Simulation summary

ZrCl4 adsorbed on fluorinated monoclinic HfO2(-111), with 18.3 F per nm², coverage 0.76 per nm², intact; RPA+rSE@PBEsol//r2SCAN+rVV10 (remark: not checked against measurements; partly dissociated, with a bond stretched by over 18%; the surface is metastable, as it has a lower form); adsorption energy, negative when adsorption is favourable -1.04 eV
hexafluoroacetylacetone (enol) adsorbed on chlorinated rutile TiO2(110), with 2.6 terminal Cl and 2.6 bridging Cl per nm², associative (non-dissociative) adsorption at 0.87 nm⁻²; RPBE-D3//r2SCAN+rVV10 (remark: not checked against measurements; depends on the slab's thickness); adsorption energy, negative when adsorption is favourable -0.54 eV
MoOCl4 on a Si(100)-(2×1) slab whose dimer atoms each carry one Cl, associative (non-dissociative) adsorption at 0.85 nm⁻²; r2SCAN+rVV10 (remark: not checked against measurements; the gap nearly closes, so it's sensitive to the cell and method); adsorption energy, negative when adsorption is favourable -0.46 eV
1-dimethylamino-2-propanol adsorbed on hydroxylated α-Al2O3(0001), with 15.3 bridging OH per nm², coverage 0.73 per nm², intact; rev-vdW-DF2//r2SCAN+rVV10 (remark: not checked against measurements); adsorption energy, negative when adsorption is favourable -0.98 eV
AlMe2Cl adsorbed on dried amorphous SiO2, with strained, exposed Si and 1.4 free OH per nm², associative (non-dissociative) adsorption at 0.69 nm⁻²; ωB97M-V//r2SCAN+rVV10 (remark: the same calculation in r2SCAN+rVV10 missed its lab check; one small patch, and a learned potential made the glass; counts from the monomer, though the vapour can be largely dimers; the surface is metastable, as it has a lower form; at best metastable, as a reacted form is lower in r2SCAN+rVV10); adsorption energy, negative when adsorption is favourable -1.75 eV
Si(nPr)(OMe)3 adsorbed on TiN(111), with a full layer of O in the places of the next N, coverage 0.68 per nm², intact; r2SCAN+rVV10 (remark: not checked against measurements; an idealized termination; a bond of the surface opens); adsorption energy, negative when adsorption is favourable -1.62 eV
AlCl3 adsorbed on H-terminated Ge(111), with one H on each top Ge atom, associative (non-dissociative) adsorption at 0.80 nm⁻²; r2SCAN+rVV10 (remark: not checked against measurements; counts from the monomer, though the vapour can be largely dimers); adsorption energy, negative when adsorption is favourable -0.72 eV
AlMe3 adsorbed on bare CoSi2(111), ending in a Si-Co-Si trilayer, associative (non-dissociative) adsorption at 0.91 nm⁻²; vdW-DF2 (remark: not checked against measurements; counts from the monomer, though the vapour can be largely dimers; at best metastable, as a reacted form is lower in r2SCAN+rVV10); adsorption energy, negative when adsorption is favourable 0.09 eV
thiophene adsorbed on W(110), with half a layer of O in threefold hollows (2×1), associative (non-dissociative) adsorption at 0.88 nm⁻²; r2SCAN+rVV10 (remark: not checked against measurements); adsorption energy, negative when adsorption is favourable -0.80 eV
SiH4 on AlN(0001) with F:top-Al = 3:4, associative (non-dissociative) adsorption at 1.00 nm⁻²; RPBE-D3//r2SCAN+rVV10 (remark: not checked against measurements; the slab has an unscreened polarization field; a bond of the surface opens); adsorption energy, negative when adsorption is favourable -0.79 eV
RuCp2 adsorbed on Si0.5Ge0.5(100)-(2×1), with one H on each dimer atom, coverage 0.82 per nm², intact; RPBE-D3//r2SCAN+rVV10 (remark: not checked against measurements; one random arrangement of the alloy); adsorption energy, negative when adsorption is favourable -0.52 eV
SiH4 adsorbed on the Mo (110) facet; rev-vdW-DF2 (remark: this method missed its lab check; some starts fell apart, so it may be short-lived); surface binding energy of the adsorbate, E_b (negative if bound) -2.45 eV